Relaxed structures from a DFT study of Ti on Si's site at the C core of the 90° Shockley partial in SiC (F-43m)

They can include metastable forms and reference structures, such as a clean host or a free molecule. Learned potentials proposed many of the starting structures, and made any amorphous part.

The defect in the dipole's cell (C288Si287Ti, charge -1, net moment 1 μB), relaxed in r2SCAN:
576
Lattice="15.0888 -15.1411 0.0158 16.9147 15.1411 -0.0209 0 0 12.3218" pbc="T T T"
Si 17.457 -12.286 0.011
C 8.447 -7.866 0.012
Si 15.609 -7.253 0.006
C 15.644 -5.365 0.006
C 20.922 -5.393 0.007
Si 22.694 -4.799 0.023
Si 6.601 -4.692 0.009
Si 17.431 -4.736 0.005
C 22.743 -2.923 0.022
C 27.828 -2.906 0.014
C 6.523 -2.801 0.005
C 12.196 -2.822 0.001
C 17.538 -2.849 0.003
Si 2.871 -2.196 0.011
Si 14.036 -2.197 0.004
C 2.611 -0.309 0.032
C 14.298 -0.315 0.005
Si 0.806 0.321 0.005
Si 6.05 0.36 0.017
C 16.285 2.21 0
C 27.272 2.178 0
Si 18.091 2.839 -0.002
Si 12.829 2.895 0.001
C 18.16 4.732 0.002
C 23.556 4.707 0.011
C 12.87 4.761 0.007
Si 14.634 5.375 0.004
Si 19.958 5.351 0.005
Si 25.36 5.351 -0.002
C 9.34 7.236 -0.001
C 14.637 7.254 0.007
C 19.97 7.253 0.001
Si 11.103 7.85 0.021
Si 16.402 7.886 0.001
Si 21.758 7.891 0.003
C 11.076 9.713 0.049
C 16.361 9.774 -0.003
C 21.731 9.793 -0.005
Si 12.818 10.36 0.009
Si 18.126 10.408 -0.007
C 18.027 12.298 -0.014
Si 14.456 12.912 -0.014
Si 10.917 0.497 0.139
Si 23.57 2.777 0.057
Si 24.505 -2.34 0.154
C 25.061 -0.554 0.469
Si 8.817 0.502 1.165
C 26.525 -0.481 1.321
C 9.41 -2.73 1.448
C 13.052 -12.931 1.544
Si 14.813 -12.294 1.549
C 14.739 -10.406 1.548
C 20.031 -10.372 1.531
Si 11.146 -9.777 1.548
Si 16.506 -9.772 1.547
C 11.141 -7.867 1.545
C 16.49 -7.888 1.546
C 21.774 -7.89 1.539
Si 18.259 -7.256 1.545
Si 12.936 -7.244 1.547
C 18.287 -5.378 1.545
C 7.551 -5.29 1.546
C 12.97 -5.346 1.547
Si 20.061 -4.765 1.548
Si 9.369 -4.657 1.508
Si 14.774 -4.727 1.547
C 20.14 -2.892 1.543
C 14.88 -2.837 1.549
Si 11.341 -2.15 1.527
Si 16.698 -2.205 1.541
C 22.179 -0.451 1.505
C 16.941 -0.32 1.528
Si 18.772 0.304 1.501
Si 30.163 0.316 1.511
C 3.26 2.227 1.533
C 13.653 2.218 1.542
C 18.974 2.196 1.53
C 8.451 2.315 1.466
Si 15.433 2.847 1.542
Si 20.815 2.795 1.531
Si 26.29 2.796 1.541
Si 4.983 2.901 1.516
Si 10.204 2.943 1.526
C 15.5 4.736 1.543
C 20.858 4.706 1.541
C 26.275 4.718 1.533
C 10.222 4.791 1.539
Si 6.697 5.396 1.508
Si 11.992 5.377 1.545
Si 17.281 5.365 1.541
C 17.293 7.258 1.541
C 22.671 7.26 1.546
Si 13.747 7.872 1.547
Si 19.074 7.889 1.54
C 13.71 9.75 1.549
C 19.04 9.787 1.535
Si 15.458 10.395 1.536
Si 20.82 10.432 1.534
C 15.363 12.282 1.524
Si 17.102 12.93 1.523
C 16.879 14.822 1.518
Si 23.545 -7.3 1.553
Si 7.548 -7.222 1.556
C 23.535 -5.454 1.563
Si 25.28 -4.838 1.629
C 3.822 -2.812 1.554
Si 21.916 -2.299 1.561
Si 26.933 -2.324 1.562
Si 5.608 -2.144 1.567
C 5.334 -0.258 1.613
C 11.76 -0.299 1.59
Si 3.478 0.342 1.563
Si 13.506 0.327 1.56
C 24.466 2.255 1.617
Si 22.662 5.335 1.559
C 11.99 7.239 1.557
C 25.236 -2.991 1.72
Ti 24.087 0.244 1.984
C 9.095 -0.277 2.894
Si 8.602 -2.103 3.021
C 29.262 -0.333 3.009
Si 21.37 0.24 3.029
Si 27.38 0.28 2.974
Si 7.58 2.943 3.015
C 7.581 4.796 3.043
C 15.714 -12.927 3.088
Si 17.464 -12.288 3.092
C 12.055 -10.414 3.086
C 17.395 -10.406 3.087
Si 13.837 -9.779 3.087
Si 19.149 -9.765 3.081
C 8.446 -7.87 3.095
C 13.825 -7.885 3.086
C 19.129 -7.895 3.084
Si 15.608 -7.256 3.086
Si 20.893 -7.282 3.083
Si 10.241 -7.221 3.082
C 15.644 -5.368 3.085
C 20.896 -5.43 3.089
C 10.259 -5.296 3.07
Si 22.661 -4.858 3.1
Si 12.083 -4.701 3.087
Si 17.429 -4.738 3.085
Si 6.652 -4.634 3.092
C 22.653 -3.041 3.108
C 17.532 -2.853 3.082
C 27.837 -2.901 3.1
C 12.166 -2.804 3.096
C 6.645 -2.667 3.091
Si 2.863 -2.199 3.087
Si 14.027 -2.191 3.091
Si 19.323 -2.231 3.078
C 2.62 -0.308 3.086
C 14.301 -0.31 3.112
C 19.554 -0.343 3.057
Si 0.818 0.323 3.069
Si 10.869 0.346 3.092
Si 16.11 0.32 3.086
C 21.69 2.144 3.086
C 11.019 2.235 3.061
C 16.293 2.21 3.079
C 27.245 2.178 3.058
C 5.823 2.348 3.068
Si 18.098 2.836 3.072
Si 29.034 2.826 3.059
Si 12.796 2.852 3.077
C 12.85 4.733 3.084
C 18.166 4.733 3.078
C 23.556 4.705 3.126
Si 25.363 5.346 3.082
Si 9.345 5.394 3.075
Si 14.623 5.36 3.083
Si 19.965 5.353 3.079
C 9.338 7.245 3.084
C 14.63 7.244 3.085
C 19.98 7.263 3.078
Si 11.107 7.842 3.101
Si 16.397 7.881 3.08
Si 21.773 7.907 3.083
C 11.087 9.693 3.127
C 16.358 9.77 3.076
C 21.762 9.832 3.074
Si 12.82 10.358 3.094
Si 18.122 10.405 3.073
C 18.021 12.295 3.063
Si 14.453 12.918 3.054
Si 6.014 0.498 3.215
Si 23.561 2.785 3.16
Si 24.325 -2.358 3.312
C 23.769 -0.609 3.952
Si 8.107 0.508 4.251
C 22.246 -0.52 4.474
C 8.44 2.317 4.55
C 13.038 -12.937 4.62
Si 14.808 -12.3 4.627
C 14.735 -10.41 4.628
C 20.03 -10.368 4.631
Si 11.15 -9.778 4.627
Si 16.503 -9.776 4.627
C 11.14 -7.87 4.622
C 16.487 -7.891 4.627
C 21.777 -7.888 4.623
Si 18.256 -7.259 4.624
Si 23.547 -7.292 4.641
Si 7.545 -7.226 4.635
Si 12.935 -7.247 4.624
C 12.971 -5.352 4.622
C 18.281 -5.384 4.627
C 23.544 -5.441 4.65
C 7.549 -5.296 4.632
Si 20.052 -4.776 4.627
Si 9.365 -4.66 4.622
Si 14.774 -4.73 4.625
C 20.116 -2.908 4.63
C 3.804 -2.831 4.622
C 14.884 -2.843 4.625
C 9.402 -2.733 4.62
Si 21.881 -2.345 4.632
Si 26.953 -2.281 4.634
Si 16.697 -2.207 4.622
Si 5.573 -2.145 4.627
C 26.715 -0.387 4.552
C 16.941 -0.322 4.622
Si 3.417 0.334 4.645
Si 13.442 0.337 4.648
Si 18.748 0.308 4.602
Si 30.146 0.311 4.569
C 3.254 2.227 4.621
C 13.642 2.219 4.621
C 18.961 2.2 4.614
Si 15.431 2.844 4.617
Si 20.793 2.807 4.615
Si 26.338 2.809 4.634
Si 4.979 2.906 4.62
Si 10.198 2.897 4.599
C 15.498 4.733 4.621
C 20.849 4.715 4.623
C 26.281 4.715 4.618
C 10.218 4.762 4.61
Si 22.652 5.347 4.646
Si 6.7 5.395 4.595
Si 11.987 5.366 4.626
Si 17.28 5.361 4.618
C 11.988 7.231 4.638
C 17.291 7.254 4.619
C 22.665 7.265 4.629
Si 13.747 7.865 4.627
Si 19.072 7.884 4.618
C 13.713 9.741 4.627
C 19.036 9.779 4.612
Si 15.459 10.395 4.615
Si 20.814 10.422 4.612
C 15.363 12.286 4.6
Si 17.104 12.931 4.6
C 16.883 14.824 4.582
Si 25.303 -4.843 4.688
C 25.288 -3.003 4.748
Si 11.297 -2.154 4.652
C 5.161 -0.283 4.681
C 11.578 -0.27 4.695
C 24.561 2.138 4.734
Si 24.969 0.238 5.01
C 7.824 -0.284 5.962
Si 8.32 -2.138 6.093
C 19.613 -0.345 6.116
C 29.358 -0.34 6.124
Si 21.48 0.242 6.069
Si 27.562 0.26 6.084
C 21.689 2.148 6.141
C 5.875 2.254 6.145
Si 7.59 2.93 6.103
C 7.58 4.784 6.129
Si 9.347 5.381 6.149
C 18.027 12.298 6.144
Si 14.467 12.906 6.143
C 15.709 -12.928 6.169
Si 17.458 -12.286 6.172
C 12.054 -10.414 6.169
C 17.395 -10.4 6.168
Si 13.836 -9.778 6.169
Si 19.148 -9.746 6.163
C 8.443 -7.878 6.175
C 13.822 -7.884 6.167
C 19.136 -7.874 6.165
Si 15.607 -7.255 6.167
Si 20.906 -7.259 6.163
Si 10.241 -7.238 6.163
C 15.641 -5.367 6.168
C 20.926 -5.388 6.169
C 10.271 -5.326 6.15
Si 22.701 -4.792 6.187
Si 6.6 -4.693 6.171
Si 12.09 -4.715 6.162
Si 17.428 -4.737 6.166
C 17.53 -2.85 6.166
C 22.754 -2.91 6.191
C 27.844 -2.919 6.171
C 6.523 -2.802 6.166
C 12.195 -2.824 6.162
Si 2.871 -2.196 6.17
Si 14.034 -2.199 6.164
Si 19.325 -2.227 6.16
C 2.613 -0.309 6.191
C 14.296 -0.316 6.165
Si 0.808 0.321 6.163
Si 16.097 0.32 6.154
Si 6.049 0.359 6.178
C 16.285 2.209 6.159
C 27.268 2.157 6.163
C 11.075 2.342 6.154
Si 18.09 2.838 6.154
Si 23.539 2.752 6.219
Si 29.042 2.83 6.153
Si 12.83 2.894 6.161
C 18.159 4.731 6.161
C 23.55 4.683 6.184
C 12.871 4.76 6.167
Si 19.956 5.35 6.163
Si 25.351 5.333 6.161
Si 14.634 5.375 6.164
C 9.342 7.233 6.16
C 14.637 7.253 6.167
C 19.969 7.252 6.161
Si 11.106 7.843 6.183
Si 16.402 7.885 6.16
Si 21.757 7.89 6.165
C 11.084 9.702 6.212
C 16.361 9.774 6.156
C 21.73 9.793 6.156
Si 12.825 10.351 6.168
Si 18.126 10.408 6.152
Si 24.523 -2.319 6.322
Si 10.918 0.496 6.299
C 25.084 -0.499 6.808
Si 8.817 0.501 7.326
C 26.604 -0.494 7.493
C 9.409 -2.732 7.609
C 8.451 2.315 7.627
C 13.054 -12.934 7.704
Si 14.814 -12.295 7.709
C 14.739 -10.406 7.708
C 20.032 -10.371 7.692
Si 11.131 -9.802 7.71
Si 16.506 -9.772 7.708
C 11.13 -7.885 7.706
C 16.491 -7.887 7.706
C 21.776 -7.888 7.7
Si 12.929 -7.253 7.708
Si 18.261 -7.253 7.706
Si 23.548 -7.3 7.713
Si 7.545 -7.228 7.717
C 23.543 -5.454 7.723
C 12.965 -5.353 7.709
C 18.29 -5.373 7.706
C 7.549 -5.294 7.707
Si 20.065 -4.757 7.708
Si 9.367 -4.66 7.668
Si 14.77 -4.73 7.708
C 20.146 -2.875 7.704
C 3.821 -2.812 7.715
C 14.876 -2.839 7.711
Si 21.921 -2.279 7.718
Si 26.964 -2.334 7.721
Si 11.34 -2.152 7.688
Si 16.692 -2.206 7.704
Si 5.608 -2.144 7.728
C 22.165 -0.388 7.66
C 16.931 -0.32 7.693
Si 3.478 0.342 7.724
Si 13.506 0.326 7.722
Si 18.753 0.306 7.668
Si 30.175 0.312 7.669
C 3.26 2.227 7.694
C 13.653 2.218 7.703
C 18.964 2.196 7.692
Si 26.267 2.728 7.708
Si 15.433 2.847 7.703
Si 20.799 2.8 7.695
Si 4.983 2.901 7.677
Si 10.204 2.942 7.686
C 15.5 4.735 7.704
C 20.85 4.708 7.703
C 26.244 4.669 7.696
C 10.223 4.789 7.7
Si 22.655 5.329 7.724
Si 6.698 5.398 7.669
Si 11.994 5.375 7.707
Si 17.281 5.365 7.702
C 11.992 7.235 7.719
C 17.292 7.258 7.702
C 22.668 7.255 7.707
Si 13.749 7.87 7.709
Si 19.073 7.888 7.7
C 13.713 9.747 7.711
C 19.039 9.787 7.696
Si 15.461 10.393 7.698
Si 20.819 10.432 7.695
C 15.369 12.28 7.685
Si 17.106 12.929 7.684
C 16.887 14.821 7.677
Si 25.291 -4.843 7.785
C 5.333 -0.258 7.774
C 11.76 -0.3 7.751
C 24.381 2.108 7.81
C 25.262 -3 7.87
Si 23.911 0.229 8.035
C 9.094 -0.277 9.054
Si 27.418 0.27 9.117
C 15.715 -12.927 9.249
C 12.053 -10.418 9.247
C 17.396 -10.405 9.247
Si 13.835 -9.78 9.247
Si 19.15 -9.763 9.242
C 13.824 -7.886 9.246
C 19.131 -7.892 9.244
Si 15.608 -7.256 9.246
Si 20.895 -7.278 9.242
Si 10.237 -7.227 9.243
C 15.645 -5.368 9.246
C 20.902 -5.423 9.247
C 10.257 -5.3 9.231
Si 12.081 -4.703 9.248
Si 17.43 -4.736 9.246
C 17.533 -2.85 9.244
Si 2.863 -2.198 9.25
Si 19.324 -2.227 9.242
Si 8.602 -2.104 9.182
C 2.62 -0.307 9.249
C 19.547 -0.339 9.222
C 29.287 -0.335 9.17
Si 0.818 0.322 9.232
Si 21.342 0.262 9.192
C 11.019 2.235 9.222
C 16.291 2.21 9.242
C 27.249 2.169 9.218
C 5.823 2.349 9.229
Si 18.094 2.837 9.239
Si 29.034 2.824 9.218
Si 7.58 2.943 9.175
Si 12.796 2.851 9.239
C 12.851 4.732 9.246
C 18.164 4.733 9.241
C 7.582 4.796 9.204
Si 25.352 5.333 9.243
Si 9.345 5.394 9.235
Si 14.623 5.36 9.245
Si 19.962 5.355 9.244
C 9.34 7.245 9.244
C 14.63 7.244 9.248
C 19.979 7.264 9.24
Si 16.397 7.881 9.243
Si 21.772 7.908 9.243
C 16.358 9.77 9.239
C 21.761 9.833 9.234
Si 18.122 10.405 9.235
C 18.022 12.295 9.226
Si 14.462 12.916 9.218
Si 17.464 -12.288 9.253
C 8.443 -7.879 9.254
Si 22.668 -4.853 9.254
Si 6.652 -4.634 9.252
C 22.672 -3.028 9.251
C 27.847 -2.906 9.267
C 12.164 -2.806 9.258
C 6.644 -2.667 9.251
Si 14.025 -2.192 9.254
C 14.298 -0.31 9.276
Si 10.869 0.345 9.253
Si 16.107 0.321 9.252
C 21.663 2.154 9.259
Si 23.535 2.763 9.338
C 23.548 4.688 9.283
Si 11.109 7.841 9.263
C 11.091 9.691 9.289
Si 12.824 10.356 9.257
Si 24.354 -2.358 9.419
Si 6.013 0.498 9.376
C 23.843 -0.523 9.872
Si 8.107 0.508 10.411
C 22.312 -0.512 10.573
C 26.747 -0.37 10.692
Si 30.145 0.311 10.734
C 8.44 2.317 10.711
C 16.883 14.824 10.748
C 13.039 -12.935 10.781
Si 14.808 -12.3 10.787
C 14.736 -10.409 10.788
C 20.03 -10.368 10.791
Si 11.152 -9.774 10.788
Si 16.505 -9.775 10.787
C 11.142 -7.868 10.782
C 16.489 -7.889 10.787
C 21.777 -7.888 10.783
Si 18.258 -7.257 10.785
Si 23.547 -7.291 10.799
Si 7.544 -7.225 10.794
Si 12.937 -7.245 10.785
C 12.972 -5.351 10.783
C 18.285 -5.38 10.786
C 23.542 -5.44 10.806
C 7.549 -5.295 10.791
Si 20.058 -4.771 10.786
Si 25.298 -4.835 10.84
Si 9.365 -4.659 10.782
Si 14.776 -4.729 10.786
C 20.132 -2.899 10.784
C 3.804 -2.831 10.784
C 14.886 -2.842 10.786
C 9.402 -2.732 10.78
Si 21.904 -2.338 10.775
Si 26.947 -2.268 10.792
Si 11.297 -2.153 10.813
Si 16.699 -2.206 10.785
Si 5.573 -2.145 10.789
C 5.161 -0.283 10.843
C 16.943 -0.32 10.786
Si 3.416 0.334 10.807
Si 13.441 0.338 10.811
Si 18.75 0.31 10.772
C 3.253 2.227 10.783
C 13.641 2.22 10.784
C 18.958 2.202 10.782
Si 15.43 2.845 10.781
Si 20.788 2.811 10.79
Si 26.342 2.816 10.788
Si 4.979 2.907 10.781
Si 10.198 2.897 10.76
C 15.497 4.734 10.784
C 20.847 4.718 10.788
C 26.284 4.72 10.777
C 10.218 4.763 10.771
Si 6.7 5.395 10.755
Si 11.987 5.367 10.788
Si 17.28 5.362 10.782
Si 22.651 5.351 10.802
C 11.987 7.232 10.801
C 17.292 7.255 10.782
C 22.665 7.269 10.785
Si 13.747 7.866 10.791
Si 19.072 7.885 10.781
C 13.712 9.743 10.793
C 19.036 9.78 10.774
Si 15.458 10.397 10.779
Si 20.814 10.422 10.773
C 15.363 12.288 10.767
Si 17.104 12.931 10.765
C 25.271 -2.99 10.889
C 11.578 -0.27 10.856
C 24.565 2.149 10.88
Si 24.989 0.263 11.066
C 7.824 -0.284 12.122
Si 21.55 0.24 12.237
Si 27.542 0.282 12.245
C 15.708 -12.927 12.331
C 12.06 -10.405 12.329
C 17.395 -10.4 12.329
Si 13.84 -9.774 12.329
Si 19.148 -9.747 12.324
C 13.826 -7.88 12.327
C 19.135 -7.876 12.325
Si 20.904 -7.262 12.323
Si 10.245 -7.23 12.324
C 10.274 -5.321 12.31
Si 12.093 -4.711 12.323
Si 19.338 -2.226 12.32
Si 8.32 -2.137 12.254
C 19.644 -0.345 12.268
C 29.341 -0.334 12.292
Si 16.099 0.321 12.317
C 21.715 2.149 12.304
C 5.875 2.254 12.305
C 11.075 2.342 12.315
Si 29.046 2.839 12.311
Si 7.59 2.93 12.263
C 7.58 4.785 12.289
Si 9.346 5.382 12.31
